crystal & system & functional & remark & polarisation switching barrier [meV per formula unit] \\
\hline
scandium-doped wurtzite AlN (27.1% of cation sites) & (0001) film, 0% biaxial strain, one Al₃₅Sc₁₃N₄₈ SQS, lowest-barrier unconstrained switching path found, 48 f.u. & LDA & not checked against measurements & 74.7 \\
La-substituted polar orthorhombic Hf₀.₅Zr₀.₅O₂ with La on 6.25% of cation sites and 1.56% of the O sites vacant to compensate it & (001) layer under equibiaxial strain of +3%, one Hf₁₅Zr₁₅La₂O₆₃ special quasi-random cell, domain-wall-free switching through Pbcm with oxygen displaced across the cation layers & HSE06 on r²SCAN+rVV10 geometries & not checked against measurements & 194.0 \\